{"compound": "LaYTe3", "space_group": "Cmcm", "system": "N on Te's site, site 4c at 0 0.91 0.25, in the growth that favours it most", "method": "r2SCAN+rVV10 with HSE06 band edges", "formation energy with Fermi level at valence band top (charge 0) [eV]": 1.61, "formation energy with Fermi level at valence band top (charge -1) [eV]": 1.63}
{"compound": "scheelite SrWO4", "space_group": "I41/a", "system": "F on O's site, in the growth that favours it most", "method": "r2SCAN with HSE06 band edges", "formation energy with Fermi level at valence band top (charge +1) [eV]": -2.48, "formation energy with Fermi level at valence band top (charge 0) [eV]": 1.73, "formation energy with Fermi level at valence band top (charge -1) [eV]": 7.17}